1. cubic BaPbHfNbO6 (F-43m): HSE03 (remark: doubtful: it includes the strain energy of another functional's geometry) E_mix (ref. Ba2HfNbO6 and Pb2HfNbO6, both Fm-3m) 1.201 meV atom⁻¹